Computed values

[HISS] O vacancy with 2 added H atoms near the amorphous Al2O3/amorphous InGaZnO4 interface, distance from interface 2 into the amorphous Al2O3: 0.4 Å (remark: one site in one model; one charge is only metastable; the same calculation in HSE06 missed its lab check): thermodynamic charge-state transition energy (+2/+1) measured from the valence band top of amorphous InGaZnO4 = 6.19 eV, thermodynamic charge-state transition energy (+2/0) measured from the valence band top of amorphous InGaZnO4 = 4.37 eV
[HISS] an O vacancy with added 2 H near the interface of amorphous SiO2 on amorphous InGaZnO4 (model 2), 1.8 Å into the amorphous SiO2 from interface 2 (remark: one site in one model; the same calculation in HSE06 missed its lab check): thermodynamic charge-state transition energy (+2/0) measured from the valence band top of amorphous InGaZnO4 = 3.49 eV